DFT (r2SCAN) run on P42/nmc HfO2 containing 1.56% uncompensated V_O per O site, Hf32O63 supercell in its lowest-energy orientation, clamped to the 0% biaxially strained (001) plane of the polar phase (remark: not checked against measurements) finished: ⟨ε_∞⟩ = 4.86
ωB97M-V//ωB97X-D3(BJ) run on gas-phase ion-pair formation e⁻ + SnMe2(iPr) → SnMe(iPr)⁺ + CH3⁻ + e⁻ (remark: not checked against measurements) finished: 0 K thermochemical threshold energy = 8.99 eV
PBEsol + Boltzmann transport with a constant mean free path run on Rh3La (space group #194), geometry optimized at the r²SCAN level (remark: not checked against measurements) finished: three-axis average of the transverse orbital MR at a field-mean free path product of 100 T nm = 5.2 %, three-axis average of the transverse orbital MR at a field-mean free path product of 1000 T nm = 84 %, orbital LMR at B × MFP = 100 T nm (mean of three axes) = 2.2 %, orbital LMR at B × MFP = 1000 T nm (mean of three axes) = 21 %
ωB97M-V//ωB97X-D3(BJ) run on dissociative ionization of gaseous CH3CF2 to CF2⁺ + CH3 + 2e⁻ by electron impact, parent molecule: 1,1-difluoroethyl radical (remark: not checked against measurements) finished: 0 K thermochemical threshold energy = 13.88 eV
PBEsol on r²SCAN+rVV10 geometries run on a shorted capacitor of polar (Pca21) Hf0.5Zr0.5O2 (001) between Ta-ended TaC(111) electrodes, 8 cation planes thick, ordered alloy, rock-salt TaC strained to fit the film, abrupt single-domain model, polarization counted from cubic fluorite (remark: the same calculation in HSE06 missed its lab check) finished: conduction-band offset from the electrode Fermi level (P away from the interface) = 0.90 eV, Φ_n (P pointing toward the interface) = 1.43 eV, hole barrier height for polarization directed away from the interface = 3.16 eV, Φ_p (P pointing toward the interface) = 2.64 eV
transition-state theory on ωB97M-V//r²SCAN+rVV10 run on a-Si3N4 with 4.3 NH2/nm² and 4.3 NH/nm², reaction hexyne → C6H10* (in which the surface's Si-N bond parts; hexyne = 3-hexyne), supercell area 1.16 nm², p_gas = 10 Pa (remark: r2SCAN+rVV10 missed its lab check on sticking probabilities; its edge-sharing tetrahedra may be unusually reactive; one patch of a glass that a learned potential made; the adsorbed and transition states count from slightly different forms of the surface; the reference surface relaxed to a lower form; the slab has a lower form; the surface rearranged as it relaxed; with estimated vibrations) finished: log10(net TOF / s⁻¹) at 150 °C, without competing reactions = -18.3, log10(net TOF / s⁻¹) at 250 °C, without competing reactions = -15.0, log10(net TOF / s⁻¹) at 350 °C, without competing reactions = -12.8, log10(net TOF / s⁻¹) at 450 °C, without competing reactions = -11.2
RPBE-D3//r²SCAN+rVV10 run on adsorbed WOCl4 on amorphous Al2O3 at an OH coverage of 7.2 groups per nm², molecular adsorption, coverage 0.90 nm⁻² (remark: not checked against measurements; one small patch, and a learned potential made the glass; the surface is metastable, as it has a lower form; a bond of the surface opens) finished: adsorption energy, negative when adsorption is favourable = -1.46 eV
HSE06 on r²SCAN geometries run on amorphous In-Ga-Zn-O (In:Ga:Zn = 2:2:1), O atom (of a hydroxyl; neighbours Zn at 1.99 Å (which has 4 O), In at 2.17 Å (5 O), In at 2.59 Å (6 O); H at 1.010 Å; 1.01 Å from the defect) at interstitial H (charge +1; as a hydroxyl; nearest metals Zn at 2.4 Å, In at 2.6 Å, In at 2.7 Å, Zn at 2.8 Å and Ga at 2.9 Å) (remark: such values missed their lab check; a learned potential made the glass) finished: NQCC C_Q for ¹⁷O = -3.44 MHz, electric-field-gradient (EFG) asymmetry η = 0.43